{"formula": "Ta2HfNbCo6Ge2", "sg": "P3m1", "xc": "MACE-MPA-0 (machine-learned potential)", "bulk modulus [GPa]": 199}
{"formula": "CoNiCu2", "sg": "R-3m", "xc": "EAM (force field)", "bulk modulus [GPa]": 142}
{"formula": "Ti5ZrN6", "sg": "C2/m", "xc": "GFN1-xTB (tight binding)", "bulk modulus [GPa]": 233}
{"formula": "Fe3OsB4", "sg": "Pm", "xc": "PET-OMat-S (machine-learned potential)", "bulk modulus [GPa]": 238}
{"formula": "omeiite (OsAs2)", "xc": "vdW-DF-cx+U", "bulk modulus [GPa]": 180}
{"formula": "boron phosphide", "sg": "P63/mmc", "measured": "BP (F-43m): bulk modulus 173 GPa", "xc": "r²SCAN+rVV10", "bulk modulus [GPa]": 73}
{"formula": "Al3Ga2P4As", "sg": "R3m", "xc": "PET-OMAD-S (machine-learned potential)", "bulk modulus [GPa]": 78}
{"formula": "potassium bismuthate", "sg": "Pm-3m", "case": "with the lattice vectors of KNbO3", "xc": "MACE-MPA-0 (machine-learned potential)", "bulk modulus [GPa]": 203}
{"formula": "Sc5InN6", "sg": "P-6m2", "xc": "MACE-MPA-0 (machine-learned potential)", "bulk modulus [GPa]": 157}
{"formula": "fcc titanium", "measured": "Ti (P63/mmc): bulk modulus 108 GPa (polycrystal, annealed, commercial purity)", "xc": "GFN1-xTB (tight binding)", "bulk modulus [GPa]": 153}
{"formula": "NiMn3", "sg": "Pm-3m", "xc": "PET-OMat-S (machine-learned potential)", "remark": "not the ground state", "bulk modulus [GPa]": 160}
{"formula": "niobium monocarbide", "sg": "Fm-3m", "case": "with the lattice vectors of HfC", "measured": "unstrained NbC (Fm-3m): bulk modulus 296 GPa", "xc": "GGA-PBEsol", "bulk modulus [GPa]": 201}
{"formula": "R8 silicon", "measured": "bulk modulus 108 GPa (Si-XII (r8), pressure derivative fixed at 5, compression)", "xc": "CHGNet 0.3.0 (machine-learned potential)", "bulk modulus [GPa]": 33}
{"formula": "aluminum", "sg": "Fm-3m", "measured": "bulk modulus 75 GPa (adiabatic)", "xc": "EAM (force field)", "bulk modulus [GPa]": 75}
{"formula": "TaSiC2", "sg": "P63mc", "xc": "PET-OMat-S (machine-learned potential)", "bulk modulus [GPa]": 190}
{"formula": "rock-salt lead selenide", "measured": "bulk modulus 54 GPa (clausthalite)", "xc": "rev-vdW-DF2", "bulk modulus [GPa]": 50}